DFT results

With r2SCAN meta-GGA, we obtain for C4Sn3Ta2Ti4 (R3m) an average volume per atom of 14 Å^3/atom.

Calculations on Ga2Hg3S6 (P21) with r2SCAN meta-GGA yield an enthalpy of formation of -0.5 eV/atom.

With r2SCAN meta-GGA, we obtain for B2N8Nb9 (P-6m2) a D_calc of 7.98 g cm⁻³, an energy relative to competing phases of 45 meV per atom, an E_coh of 6.93 eV/atom and a total DOS at the Fermi energy of 0.19 per eV per atom.

With r2SCAN meta-GGA, we obtain for the Au2Co3Ta4(100) surface (I4/mcm) a WF of 4.1 eV.

Calculations on La5Si3 (P63/mcm) with r2SCAN meta-GGA yield a largest atomic magnetic moment of 0.21 μB, a saturation magnetic polarisation Js of 0.12 T, a modulus of the electron spin polarization P(EF) of 34 % and an E(lowest non-FM order) − E(FM) of 14 meV per magnetic atom.

Calculations on Cd2Mg7O9 (Immm) with r2SCAN meta-GGA yield an average volume per atom of 10 Å^3/atom.

Calculations on InNbRu2 (Fm-3m) with HSE06 hybrid DFT yield a calculated lowest direct bandgap of 0.61 eV and a bandgap calculated with spin–orbit coupling (SOC) of 0.07 eV.

Calculations on the (101) surface of Ba3Ta5O15 (P4/mbm) with r2SCAN meta-GGA yield a WF of 2.4 eV.